DFT results

Crystal & Symmetry & System & Method & Remark & Result \\
\hline
m-zirconium oxide & - & C-on-O substitution, O sublattice position coordinated by 4 Zr atoms, mean separation 2.21 Å, total spin magnetization 1 μB (charge state +1), 0 μB (charge state 0), metastable state of the +1 defect & r2SCAN meta-GGA & one charge is never the lowest (negative U); such values missed their lab check & relaxation energy (charge +1, from the geometry of charge 0) 1.13 eV; Huang Rhys factor (charge +1, from the geometry of charge 0) 32; effective phonon energy (charge +1, along the +1/0 configuration coordinate) 30 meV; relaxation energy (charge 0, from the geometry of charge +1) 1.07 eV; Huang Rhys factor (charge 0, from the geometry of charge +1) 29; effective phonon energy (charge 0, along the +1/0 configuration coordinate) 31 meV \\
bare monoclinic HfO2(-111) & - & ordered monolayer of the carboxylic acid C12H25NO2 (R-COOH → RCOO* + H*, R = 11-aminoundecyl, H* on a surface anion), 2.29 molecules per nm², 1 per cell & r2SCAN+rVV10 on rev-vdW-DF2 geometries & not checked against measurements & reaction energy per molecule (from the uncoated surface and the gas, negative if favourable) -3.72 eV \\
non-crystalline Ga-Zn oxide of metal composition Ga:Zn = 1:1 & - & O atom (bonded to 2 Ga and 1 Zn; 2.83 Å from the defect) at an O vacancy holding one H (charge +1; as H on metal; the missing O was bonded to 2 Ga and 1 Zn; nearest metals Ga at 1.8 Å, Zn at 2.0 Å, Ga at 2.8 Å, Ga at 3.5 Å and Ga at 3.6 Å) & r2SCAN meta-GGA & such values missed their lab check; a learned potential made the glass & quadrupole coupling C_Q of ¹⁷O 5.09 MHz; field-gradient asymmetry η 0.61 \\
cubic magnesia (MgO) & No. 225 & Sc-on-Mg substitution complexed with a Ti-on-Mg substitution, charge-state-specific ground-state geometry & HSE06 hybrid DFT & the pair may not be bound; not checked against measurements & relaxation volume (charge +2, Fermi level at the valence band top) 7.9 Å³; relaxation volume (charge +2, Fermi level at the conduction band bottom) 28.5 Å³ \\
In-Ga-Zn oxide (amorphous, 2:1:3 metal atomic ratio) & - & O atom (neighbours Zn at 2.03 Å (which has 4 O), In at 2.10 Å (5 O), Zn at 2.17 Å (5 O), In at 2.17 Å (6 O); 3.36 Å from the defect) at an O vacancy (charge 0; the missing O was bonded to 2 In and 2 Zn; nearest metals Zn at 1.4 Å, In at 1.8 Å, Zn at 1.9 Å, In at 2.5 Å and In at 3.5 Å), 1 eV broadening applied, energy calibrant: measured ZnO peak & r2SCAN with half a core hole & such values missed their lab check; a learned potential made the glass & onset of the O K-edge absorption (where the cross-section reaches 0.25 Mb) 531.30 eV; centroid of the O K-edge absorption (over 528 to 548 eV) 538.55 eV; peak energy of the O K-edge absorption (1st of 3 peaks) 533.4 eV; peak energy of the O K-edge absorption (2nd of 3 peaks) 539.0 eV; peak energy of the O K-edge absorption (3rd of 3 peaks) 540.9 eV \\
amorphous InGaZnO4 with 6.9 OH per nm² & - & band of the O-H stretch of OH bonded to Al and Zn (one mode per cell) at the reacting site after the step O-AlCl2* + H2O → O-AlCl(OH)* + HCl (earlier: AlCl3 monomer binds at O-H and loses Cl as HCl), 1.2 nm² cell & rev-vdW-DF2 & not checked against measurements; one small patch, and a learned potential made the glass; the product may have lower forms & infrared intensity (per cell, field normal to the surface) 0.5 km/mol \\
non-crystalline In-Ga oxide of metal composition In:Ga = 2:1 & - & O atom (bonded to 3 In and 1 Ga; 3.95 Å from the defect) at interstitial H (charge -1; as a hydroxyl; nearest metals Ga at 2.4 Å, In at 2.5 Å, In at 2.7 Å, In at 2.9 Å and In at 3.0 Å) & r2SCAN meta-GGA & not checked against measurements; a learned potential made the glass; the structure isn't a minimum in HSE06; it may ionize in a larger cell; metals trap two of the electrons, and in HSE06 such forms are almost never as stable as charge +1; without the cell's charged background, about 0.2 eV higher per unit of positive charge; with the core hole its sign may differ & initial-state O 1s binding-energy shift (relative to its element's mean in the defect-free film) 0.29 eV; initial-state O 1s binding-energy shift (relative to the same atom without the defect) -0.19 eV \\
F/Si(100)-(2×1) with F-Si-Si-F dimers & - & etch step (*Si)2(*SiF)SiF + Cl2(g) → (*Si)2SiClF + *SiClF (Cl2 breaking the Si-Si dimer bond), 1.18 nm² slab model & r2SCAN+rVV10 & the molecule's second half may instead land elsewhere or escape & change in the cell's outward dipole (with the products adsorbed, from the surface before the step) 0.16 e Å \\
a free-standing (-111) film of 6 cation layers cut from monoclinic (P21/c) ZrO2 & - & bare, doped with 1 Be for Zr and 1 O vacancy per 44 Å² cell, dopants in the outermost cation layer & PBEsol on r2SCAN+rVV10 geometries & not checked against measurements & solution energy (taking up wurtzite BeO and giving off monoclinic ZrO2) 1.062 eV per Be; change on doping in the vacuum-level step (face near the dopants minus far face) 0.23 eV \\
hexagonal zirconium boride (ZrB$_2$) & No. 191 & interstitial Li (Li$_{i}$) diffusion & PBEsol on r2SCAN geometries & not checked against measurements & migration barrier (within the (001) plane) 0.89 eV; migration barrier (in all three dimensions) 1.84 eV \\
wurtzite GaN & P63mc & Sn on Ga's site next to a vacancy of Ga, charge +1, spin 3/2, about Cs symmetry, nucleus: N with 3 Ga at 1.93 to 1.95 Å, 3.63 Å from the atom with the most spin & PBEsol on HSE06 geometries & the ground state is unsure & isotropic ¹⁴N hyperfine coupling a 7.71 MHz; axial ¹⁴N hyperfine coupling b (A∥ = a + 2b) 9.96 MHz; quadrupole coupling eQVzz/h of ¹⁴N 2.60 MHz; net spin on the atom (in its Voronoi cell) 0.670 electrons \\
hafnium zirconate (HfZrO$_4$) & No. 7 & W-on-Hf substitution complexed with an O vacancy defect, polar orthorhombic phase, Hf and Zr in alternate (001) planes, charge 0, spin 1, on the O site with 2 Hf and 2 Zr at a mean 2.19 Å, about C1 symmetry, nucleus: Zr with 6 O at 2.04 to 2.36 Å, 3.3 Å from the atom with the most spin & r2SCAN on HSE06 geometries & hardly checked against measurements for such a metal; the isotropic part is numerically unsure by about 3 MHz; the isotropic part lacks core polarization; in a test radical the isotropic part was over 25% off the all-electron value & isotropic ⁹¹Zr hyperfine coupling a 6.64 MHz \\
cubic zirconium mononitride (ZrN) & No. 225 & Fe-on-N substitution & RPBE on r2SCAN geometries & not checked against measurements & solution energy (against bulk Fe and N2) 5.38 eV \\
the reaction Co(iPr-amd)2* → Co(CH3CH(CH2)NC(CH3)NCH(CH3)CH3)(iPr-amd)* + H* on Co/Si-terminated CoSi(100) precovered with 3.8 I per nm² & - & 1.56 nm² cell, iPr-amd: N,N'-diisopropylacetamidinate & rev-vdW-DF2 & this method missed its lab check on clean surfaces' barriers; the barrier may be too high, as the path starts above the reactants' lowest state; the search may have missed a lower arrangement of the layer; the clean surface was searched harder than the layer; it binds differently on the clean surface & energy of the transition state less that on the clean surface, both relative to the gas 2.78 eV \\
O_i near the amorphous-Al$_2$O$_3$/β-Ga$_2$O$_3$($\bar{2}$01) heterointerface & - & 0.7 Å into the β-Ga2O3 from interface 1, bonded to 3 Ga at charge +1, bonded to 3 Ga at charge -2 & HSE06 hybrid DFT & one site in one model; the defect moves or rebonds away from this site; this method missed its lab check & isotropic O-17 hyperfine coupling of the atom with the most spin (charge state +1) -43.7 MHz \\
amorphous CaMgSi2O6 & - & reaction Mg-O + NH3 → Mg-NH2 + H-O of one molecule with one Mg-O bond, at one 2.1 Å bond picked for a low transition state, with the attacked Mg bonded to 5 O, and the leaving O to 1 Si, 2 Mg and 1 Ca at angles of 94°, 96° and 163° to the bond & transition-state theory on r2SCAN+rVV10 & not checked against measurements; a learned potential made the glass; other bonds change too; the search is unsure in glasses with a metal; no tunnelling or back reaction & log10 of the rate constant in s⁻¹ (once the molecule is beside the bond, 400 °C) 4.0; log10 of the rate per bond in s⁻¹ (in equilibrium with the gas at 1 bar, 400 °C) -1.6; log10 of the rate constant in s⁻¹ (once the molecule is beside the bond, 900 °C) 7.8; log10 of the rate per bond in s⁻¹ (in equilibrium with the gas at 1 bar, 900 °C) 1.2 \\